Simulation summary

## Cl<sub>4</sub>Cs<sub>2</sub>Mg [No. 62], (001) face, Cs-terminated, with 2 Cl beneath, from the bulk band edges
HSE06 results
electron affinity χ: 0.82 eV